Computed values

We ran PBEsol on SrAl2C2 [P-3m1] (-1% biaxial strain in the (0001) plane) (remark: without LO-TO splitting) and found that its highest-frequency Γ mode without LO–TO splitting is 583 cm^-1.
When lithium hydrogen selenide [Cc, monoclinic] (uniaxial strain ∥ [001]: +0.8%) is calculated with PET-OMat-S (machine-learned potential) (remark: without LO-TO splitting), the highest-frequency Γ mode without LO–TO splitting is 2296 cm^-1.
We ran PBEsol on In₅AlAs₂Sb₄ [P3m1, trigonal] ((0001) in-plane biaxial strain of +1%) (remark: without LO-TO splitting) and found that its highest-frequency Γ mode without LO–TO splitting is 333 cm^-1.
We ran r²SCAN on Cd₂HgZnS₄ [R3m, rhombohedral] (remark: without LO-TO splitting) and found that its highest-frequency Γ mode without LO–TO splitting is 324 cm^-1.